First-principles data

VCu2Ni [I-4m2] | DFT-LDA (remark: doubtful: it includes the strain energy of another functional's geometry) | mixing energy relative to VNi3 and VCu3 in the I4/mmm structure 67.18 meV atom⁻¹